1. slab of Si(111) whose top-layer atoms are each capped with one F, etch step Cl2(g) → Cl (on a further Si) + Cl (on a further Si), with the surface's Si-Si and Si-Si parted, and Si-F formed (the first reaction of Cl2 near the Si-Si back bond of (*Si)SiF3; once the site has reacted with 2 F2), periodic slab with a lateral area of 1.15 nm²: RPBE//r2SCAN+rVV10 (remark: not checked against measurements; an adsorbed atom starts beneath the surface) reactant adsorption energy (negative if bound) 0.14 eV
2. Ge(110)-Cl surface, reaction BH3(g) + Cl* → BH2* + HCl(g) (exchange with a surface group; the two bonds swap partners) at a surface Ge atom, 1.36 nm² slab cell: HSE06-D3(BJ)//r2SCAN+rVV10 (remark: not checked against measurements; includes the strain of a crowded layer) adsorption energy before reaction (negative if bound) -0.16 eV, energy change on going from the separated reactants to the separated products -0.18 eV
3. hydroxylated (101) surface of α-cristobalite SiO$_2$, 4.9 OH nm⁻², all single silanols, reaction O-ZnCl* + H → O-Zn* + HCl (ligand's removal by a hydrogen atom; following O-H* + ZnCl2 → O-ZnCl* + HCl; the grafted Zn is bonded to one O and one OH of the surface), 1.63 nm² slab cell: RPBE//r2SCAN+rVV10 (remark: not checked against measurements) adsorption energy before reaction (negative if bound) 0.02 eV, energy change on going from the separated reactants to the separated products -0.12 eV, product-complex energy relative to the separated reactants (products adsorbed, not yet desorbed) -0.34 eV, product desorption energy 0.22 eV